Calculated properties

IrIn3 in Cmcm, no. 63, (001) face by RPBE => RPBE-calculated hydrogen adsorption energy ΔE_H* -0.16 eV, RPBE-calculated sulfur adsorption energy ΔE_S* -0.60 eV, RPBE adsorption energy of H relative to that of S 0.44 eV
Cu7Ge2 in C2/m, no. 12 by r2SCAN => volume 12.2 Å^3/atom
NaSbS2 (sodium antimony disulfide) in R-3m, no. 166 by r2SCAN+rVV10 => volumetric mass density 3.87 g/cm³, atomisation energy per atom 3.27 eV per atom [observed: NaSbS2 (β, NaCl type, high-temperature modification, Fm-3m): density = 3.6 g/cm³ (X-ray density)]
Nb8O9N7 in P1, no. 1 by r2SCAN => net magnetic moment μ 0.00 μ_B/atom